First-principles data

[r2SCAN+rVV10] an antiparallel bilayer of H-WTe2 on H-MoTe2 with its upper layer shifted 1/6 of the cell's long diagonal from AbA AcA stacking, sites lettered from the bottom, anions in capitals, strained to a common lattice, AbA BaB is at 1/3 (remark: not checked against measurements): total energy relative to the AbA BaB configuration = 61.24 meV per unit cell, spacing of the atomic planes bounding the van der Waals gap = 3.950 Å, out-of-plane potential difference (top minus bottom, in vacuum) = 24.9 mV
[DFT-LDA] bilayer of H-WSTe (S-W-Te from the bottom) on MoSe2 midway between AbA BaB and AbA CbC stacking, sites lettered from the bottom, anions in capitals, strained to a common lattice (remark: not checked against measurements): total energy relative to the AbA BaB configuration = 24.19 meV per unit cell, spacing of the atomic planes bounding the van der Waals gap = 3.105 Å, out-of-plane potential difference (top minus bottom, in vacuum) = 1331.6 mV
[DFT-LDA] antiparallel bilayer of MoS2 in AbA AcA stacking, sites lettered from the bottom, anions in capitals (remark: not checked against measurements): total energy relative to the AbA BaB configuration = 68.55 meV per unit cell, spacing of the atomic planes bounding the van der Waals gap = 3.610 Å
[DFT-LDA] antiparallel bilayer of MoSe2 midway between AbA BaB and AbA CbC stacking, sites lettered from the bottom, anions in capitals (remark: not checked against measurements): total energy relative to the AbA BaB configuration = 32.53 meV per unit cell, spacing of the atomic planes bounding the van der Waals gap = 3.224 Å
[r2SCAN+rVV10] antiparallel bilayer of WSe2 with its upper layer shifted 1/6 of the cell's long diagonal from AbA AcA stacking, sites lettered from the bottom, anions in capitals, AbA BaB is at 1/3 (remark: not checked against measurements): total energy relative to the AbA BaB configuration = 46.40 meV per unit cell, spacing of the atomic planes bounding the van der Waals gap = 3.606 Å
[r2SCAN+rVV10] a bilayer of H-WSTe (S-W-Te from the bottom) on WSe2 midway between AbA BaB and AbA CbC stacking, sites lettered from the bottom, anions in capitals, strained to a common lattice (remark: not checked against measurements): total energy relative to the AbA BaB configuration = 19.80 meV per unit cell, spacing of the atomic planes bounding the van der Waals gap = 3.282 Å, out-of-plane potential difference (top minus bottom, in vacuum) = 1403.9 mV
[r2SCAN+rVV10] antiparallel bilayer of WS2 on MoS2 with its upper layer shifted 5/12 of the cell's long diagonal from AbA AcA stacking, sites lettered from the bottom, anions in capitals, strained to a common lattice, AbA BaB is at 1/3 (remark: not checked against measurements): total energy relative to the AbA BaB configuration = 9.34 meV per unit cell, spacing of the atomic planes bounding the van der Waals gap = 3.188 Å, out-of-plane potential difference (top minus bottom, in vacuum) = 29.3 mV
[HSE06-D3(BJ) on r2SCAN+rVV10 geometries] bilayer of WSSe (Se-W-S from the bottom) on MoSe2 in AbA AcA stacking, sites lettered from the bottom, anions in capitals, strained to a common lattice (remark: not checked against measurements; sensitive to the layer spacing, which this method didn't relax): total energy relative to the AbA BaB configuration = 132.43 meV per unit cell
[r2SCAN+rVV10] bilayer of MoSSe (S-Mo-Se from the bottom) in AbA AcA stacking, sites lettered from the bottom, anions in capitals (remark: not checked against measurements): total energy relative to the AbA BaB configuration = 70.40 meV per unit cell, spacing of the atomic planes bounding the van der Waals gap = 3.761 Å, out-of-plane potential difference (top minus bottom, in vacuum) = 1427.9 mV
[rev-vdW-DF2] an antiparallel bilayer of H-MoTe2 in AbA CbC stacking, sites lettered from the bottom, anions in capitals (remark: not checked against measurements; sensitive to the choice of valence shells): total energy relative to the AbA BaB configuration = 44.51 meV per unit cell, spacing of the atomic planes bounding the van der Waals gap = 3.597 Å
[HSE06-D3(BJ) on r2SCAN+rVV10 geometries] 180°-twisted MoSe2-on-WSe2 bilayer with eclipsed cations and staggered anions (AbA CbC), sites lettered from the bottom, anions in capitals, strained to a common lattice (remark: not checked against measurements; sensitive to the layer spacing, which this method didn't relax): total energy relative to the AbA BaB configuration = 33.77 meV per unit cell
[r2SCAN+rVV10] bilayer of H-MoSTe (Te-Mo-S from the bottom) on MoSe2 with its upper layer shifted 1/6 of the cell's long diagonal from AbA AcA stacking, sites lettered from the bottom, anions in capitals, strained to a common lattice, AbA BaB is at 1/3 (remark: not checked against measurements): total energy relative to the AbA BaB configuration = 48.89 meV per unit cell, spacing of the atomic planes bounding the van der Waals gap = 3.776 Å, out-of-plane potential difference (top minus bottom, in vacuum) = -1422.6 mV
[HSE06-D3(BJ) on r2SCAN+rVV10 geometries] bilayer of WSSe (S-W-Se from the bottom) midway between AbA BaB and AbA CbC stacking, sites lettered from the bottom, anions in capitals (remark: not checked against measurements; sensitive to the layer spacing, which this method didn't relax): total energy relative to the AbA BaB configuration = 36.86 meV per unit cell
[HSE06-D3(BJ) on r2SCAN+rVV10 geometries] bilayer of WSSe (S-W-Se from the bottom) on WSe2 midway between AbA BaB and AbA CbC stacking, sites lettered from the bottom, anions in capitals, strained to a common lattice (remark: not checked against measurements; sensitive to the layer spacing, which this method didn't relax): total energy relative to the AbA BaB configuration = 36.49 meV per unit cell
[r2SCAN+rVV10] bilayer of WSSe (Se-W-S from the bottom) on MoSSe (S-Mo-Se from the bottom) with its upper layer shifted 5/6 of the cell's long diagonal from AbA AcA stacking, sites lettered from the bottom, anions in capitals, strained to a common lattice, AbA BaB is at 1/3 (remark: not checked against measurements): total energy relative to the AbA BaB configuration = 48.53 meV per unit cell, spacing of the atomic planes bounding the van der Waals gap = 3.656 Å, out-of-plane potential difference (top minus bottom, in vacuum) = 45.1 mV
[optB86b-vdW] an antiparallel bilayer of WS2 midway between AbA BaB and AbA CbC stacking, sites lettered from the bottom, anions in capitals (remark: not checked against measurements; sensitive to the choice of valence shells): total energy relative to the AbA BaB configuration = 20.71 meV per unit cell, spacing of the atomic planes bounding the van der Waals gap = 3.204 Å